Calculated properties

the reaction Mo(acac)3* → Mo(CH3C(O)CC(CH3)O)(acac)2* + H* on Mo(110) precovered with 4.6 CH3 per nm², 1.75 nm² cell, acac: acetylacetonate
functional: optB88-vdW//rev-vdW-DF2
remark: the same calculation in rev-vdW-DF2 missed its lab check on clean surfaces' barriers; any barrier to entering the layer is left out
energy of the transition state relative to the gas-phase reactant: -2.84 eV

N2H4* → 2 NH2* on Cp-precovered Rh(111) (1.9 Cp/nm²), lateral cell area: 1.57 nm²
functional: rev-vdW-DF2
remark: this method missed its lab check on clean surfaces' barriers; any barrier to entering the layer is left out
energy of the transition state relative to the gas-phase reactant: -0.80 eV

MoF6(ads) → MoF5(ads) + F(ads) on tetragonal MoSi2(112) (Si termination, F precoverage 7.3 nm⁻²), lateral cell area: 1.24 nm²
functional: RPBE//rev-vdW-DF2
remark: the surface itself rearranges; the layer rearranges into a higher form than its reference, and a lower one may exist; may include a further rebuilding of the surface; any barrier to entering the layer is left out; the saddle is mainly another motion than the bond's breaking
energy of the transition state relative to the gas-phase reactant: 0.59 eV

transfer of one chlorine atom from RhCl3* to the surface, leaving RhCl2*, on RhAl(110) (Al/Rh-terminated, 3.0 preadsorbed CH3CH(CH2)CH3/nm²), lateral cell area: 1.01 nm²
functional: r2SCAN+rVV10//rev-vdW-DF2
remark: the same calculation in rev-vdW-DF2 missed its lab check on clean surfaces' barriers; the layer rearranges into a higher form than its reference, and a lower one may exist
energy of the transition state relative to the gas-phase reactant: -4.81 eV
energy of the transition state less that on the clean surface, both relative to the gas: -0.07 eV

elementary step Ir(CH2CHCH2)(CO)3* → Ir(CO)3* + CH2CHCH2* on Ir(211) in the presence of 2.2 preadsorbed CH2CHCH2 per nm², lateral cell area: 1.82 nm²
functional: rev-vdW-DF2
remark: this method missed its lab check on clean surfaces' barriers; only an estimate, as no saddle converged
energy of the transition state relative to the gas-phase reactant: -2.93 eV
energy of the transition state less that on the clean surface, both relative to the gas: 0.84 eV

RuCl2(CO)3* dissociation into RuCl2(CO)2* and CO* on Cl-precovered Ru(0001) (3.9 Cl/nm²), lateral cell area: 1.02 nm²
functional: RPBE//rev-vdW-DF2
remark: the saddle has no imaginary mode on a rigid slab; the layer rearranges into a higher form than its reference, and a lower one may exist; any barrier to entering the layer is left out
energy of the transition state relative to the gas-phase reactant: -1.30 eV

the reaction SiH2I2* → SiHI2* + H* on Si-terminated PtSi(011) (axes b < a < c) precovered with 17.7 Pt per nm², 1.58 nm² cell
functional: RPBE//rev-vdW-DF2
remark: the saddle is mainly another motion than the bond's breaking
energy of the transition state relative to the gas-phase reactant: 0.03 eV
energy of the transition state less that on the clean surface, both relative to the gas: -0.73 eV

decomposition of adsorbed SiI2 to adsorbed SiI and adsorbed I on silicon-terminated TaSi2(10-12) with 15.7 preadsorbed silicon atoms per square nanometer, lateral cell area: 1.53 nm²
functional: optB88-vdW//rev-vdW-DF2
remark: the same calculation in rev-vdW-DF2 missed its lab check on clean surfaces' barriers; the barrier may be too high, as the path starts above the reactants' lowest state; counts from the reactant's rearranged layer; the top may be too high, as its layer is in a higher form than the reactant's; the layer is metastable
energy of the transition state relative to the gas-phase reactant: -1.93 eV

surface reaction Ni(CH2CHCH2)2* → Ni(CH2CHCH2)(CH2CCH2)* + H* on silicon-terminated NiSi2(111) precovered with 5.2 CH2CHCH2/nm², lateral cell area: 1.15 nm²
functional: rev-vdW-DF2
remark: this method missed its lab check on clean surfaces' barriers; the layer has a lower arrangement that the search missed; the surface itself rearranges; the search may have missed a lower arrangement of the layer
energy of the transition state relative to the gas-phase reactant: 1.96 eV

the reaction WO2Cl2* → WO2Cl* + Cl* on Si-terminated tetragonal WSi2(112) precovered with 12.1 O per nm², 1.24 nm² cell
functional: RPBE//rev-vdW-DF2
remark: the saddle has no imaginary mode on a rigid slab; the surface itself rearranges; the layer rearranges into a higher form than its reference, and a lower one may exist; may include a further rebuilding of the surface
energy of the transition state relative to the gas-phase reactant: 2.16 eV
energy of the transition state less that on the clean surface, both relative to the gas: 3.14 eV

reaction Al(CH3)3* → Al(CH3)2* + CH3* on Al-terminated Al3Ti(110) precovered with 3.6 CH3CH(CH3)O per nm², lateral cell area: 1.4 nm²
functional: rev-vdW-DF2
remark: this method missed its lab check on clean surfaces' barriers; the saddle has no imaginary mode on a rigid slab; the layer rearranges into a higher form than its reference, and a lower one may exist
energy of the transition state relative to the gas-phase reactant: 0.25 eV

the reaction Co(iPr-dad)2* → Co(CH3CH(CH3)NCHCNCH(CH3)CH3)(iPr-dad)* + H* on Co/Si-terminated CoSi(100) precovered with 5.1 Cl per nm², 1.56 nm² cell, iPr-dad: 1,4-diisopropyl-1,4-diazabutadiene
functional: rev-vdW-DF2
remark: this method missed its lab check on clean surfaces' barriers; the barrier may be far too high, as the path may not begin at the reactant's lowest pose; any barrier to entering the layer is left out
energy of the transition state relative to the gas-phase reactant: -1.15 eV